DFT results

- F₆LiSiTl in P312: DFT (r2SCAN) EFG V_zz (Si) 0.075 ×10²¹ V/m², Si-site field-gradient asymmetry parameter 0.00, EFG V_zz (F) 11.5 ×10²¹ V/m², F-site field-gradient asymmetry parameter 0.17
- MnO₇P₂Rb in P2₁/c: r2SCAN+U EFG V_zz (Rb) 3.66 ×10²¹ V/m², Rb-site field-gradient asymmetry parameter 0.92, unsigned quadrupole coupling constant (QCC) of Rb 11.8 MHz, max. NQR freq. (Rb) 6.69 MHz, EFG V_zz (Mn) -5.82 ×10²¹ V/m², Mn-site field-gradient asymmetry parameter 0.23
- RuZn₄ in I4/m: DFT (r2SCAN) EFG V_zz (Ru) 7.08 ×10²¹ V/m², Ru-site field-gradient asymmetry parameter 0.00, unsigned quadrupole coupling constant (QCC) of Ru 78.7 MHz, max. NQR freq. (Ru) 23.6 MHz, EFG V_zz (Zn) 5.34 ×10²¹ V/m², Zn-site field-gradient asymmetry parameter 0.95
- Ba2CaPd3O6 in Fmmm: DFT (r2SCAN) EFG V_zz (Ca) -0.16 ×10²¹ V/m², Ca-site field-gradient asymmetry parameter 0.83, unsigned quadrupole coupling constant (QCC) of Ca 0.158 MHz, max. NQR freq. (Ca) 0.031 MHz